{"compound": "BaCa₇W₈O₃₂", "space_group": "P-4, #81", "method": "r2SCANh", "formation energy [eV/atom]": -2.8}
{"compound": "NiHfS2", "space_group": "P21/m", "method": "DFT (r2SCAN)", "net magnetic moment [μB/atom]": 0.0}
{"compound": "Sc₂CO", "space_group": "I4₁/amd, #141", "method": "DFT (r2SCAN)", "formation energy [eV/atom]": -2.1}
{"compound": "BaHfN₂", "space_group": "Pna2₁, #33", "method": "DFT (r2SCAN)", "volume [Å³/atom]": 20}
{"compound": "Ba₄Ti₃O₁₀", "space_group": "C2/c, #15", "method": "DFT (r2SCAN)", "density [g/cm³]": 4.77, "energy above competing phases [meV/atom]": 87, "cohesive energy [eV/atom]": 6.25}
{"compound": "LiTaO₂", "space_group": "Cm, #8", "method": "r2SCANh", "volume [Å³/atom]": 10}
{"compound": "GeSi₃C₄", "space_group": "P6₃mc, #186", "method": "a fit to the RPA's screening (on r2SCAN's bands)", "inverse range of the screening [Å⁻¹]": 1.42}
{"compound": "MnAuS₂", "space_group": "R-3m, #166", "method": "DFT (r2SCAN)", "volume [Å³/atom]": 20}